amorphous InGaZnO4 of low density (5.53 g/cm³), Zn atom (bonded to 4 O; 3.95 Å from the defect) at an O vacancy (charge +2; the missing O was bonded to 1 Ga and 3 Zn; nearest metals Ga at 2.3 Å, Zn at 2.6 Å, Zn at 3.1 Å, Zn at 3.5 Å and Ga at 3.6 Å)
functional: LAK on r²SCAN geometries
remark: such values missed their lab check; a learned potential made the glass
⁶⁷Zn quadrupolar coupling constant C_Q: 23.1 MHz

hydroxylated (101) face of α-cristobalite SiO₂ with 4.9 OH nm⁻² present as single silanols, band of the umbrella of CH3 bonded to Ga (2 modes per cell) at the reacting site after the step O-H* + GaMe3 → O-GaMe2* + CH4, 1.6 nm² cell
functional: rev-vdW-DF2
remark: not checked against measurements; the product may have lower forms
out-of-plane IR intensity per cell: 3.4 km/mol